DFT results

monoclinic AuSc6Se3S2 [C2/m] / r2SCAN / elastic constant (C11): 151 GPa / elastic constant (C12): 50.4 GPa / elastic constant (C13): 59.6 GPa / elastic constant (C22): 151 GPa / elastic constant (C23): 59.9 GPa / elastic constant (C33): 133 GPa
orthorhombic Cd3TeS2 [Fdd2] / r2SCAN+rVV10 / elastic constant (C11): 79.0 GPa / elastic constant (C12): 35.0 GPa / elastic constant (C13): 49.2 GPa / elastic constant (C22): 80.0 GPa / elastic constant (C23): 49.2 GPa / elastic constant (C33): 65.9 GPa
Pt6Zn5Al [Immm] / r2SCAN / elastic constant (C11): 289 GPa / elastic constant (C12): 159 GPa / elastic constant (C13): 163 GPa / elastic constant (C22): 259 GPa / elastic constant (C23): 161 GPa / elastic constant (C33): 288 GPa
Sr2GaSnP [P21/m] / r2SCAN+rVV10 / elastic constant (C44): 26.6 GPa / elastic constant (C55): 18.0 GPa / elastic constant (C66): 23.0 GPa / elastic constant (C15): 8.0 GPa / elastic constant (C25): -1.2 GPa / elastic constant (C35): 3.7 GPa
(NH4)2CuCl4·2H2O [P42/mnm] / r2SCAN+rVV10 / elastic constant (C11): 36.0 GPa / elastic constant (C12): 20.1 GPa / elastic constant (C13): 18.9 GPa / elastic constant (C33): 52.1 GPa / elastic constant (C44): 12.8 GPa / elastic constant (C66): 15.2 GPa
rhombohedral AgCoS2 [R-3m] / r2SCAN / elastic constant (C11): 164 GPa / elastic constant (C12): 50.1 GPa / elastic constant (C13): 55.0 GPa / elastic constant (C33): 283 GPa / elastic constant (C44): 10.9 GPa / elastic constant (C14): 0.2 GPa
triclinic C2H6BiN9OS [P-1] / r2SCAN+rVV10 / elastic constant (C44): 15.2 GPa / elastic constant (C55): 12.3 GPa / elastic constant (C66): 16.1 GPa / elastic constant (C14): 1.1 GPa / elastic constant (C15): -6.4 GPa / elastic constant (C16): 0.7 GPa
CsYCdSe3 [Cmcm] / r2SCAN+rVV10 / elastic constant (C44): 10.7 GPa / elastic constant (C55): 23.8 GPa / elastic constant (C66): 16.1 GPa
bismuthinite (bismuth(III) sulfide) / r2SCAN+rVV10 / elastic constant (C11): 43.3 GPa / elastic constant (C12): 22.8 GPa / elastic constant (C13): 18.9 GPa / elastic constant (C22): 94.3 GPa / elastic constant (C23): 28.7 GPa / elastic constant (C33): 68.7 GPa
Ni2PtB [Cmcm] / r2SCAN / elastic constant (C44): 49.1 GPa / elastic constant (C55): 118 GPa / elastic constant (C66): 108 GPa
trigonal NaSr3Y(PO4)3F [P-3] / r2SCAN / elastic constant (C15): 5.8 GPa
Sr10Si10O [Immm] / r2SCAN / elastic constant (C11): 99.5 GPa / elastic constant (C12): 23.3 GPa / elastic constant (C13): 25.5 GPa / elastic constant (C22): 108 GPa / elastic constant (C23): 23.6 GPa / elastic constant (C33): 88.2 GPa